Simulation summary

formula & case & functional & remark & quadrupole coupling C_Q of ¹⁷O [MHz] \\
\hline
reduced-density amorphous InGaZnO$_{4}$ (ρ = 5.53 g cm⁻³) & O atom (bonded to 3 In and 1 Ga at 1.81 to 2.38 Å), quenched sample no. 3, free of defects & r2SCAN with semicore states & such values missed their lab check; a learned potential made the glass & -3.73 \\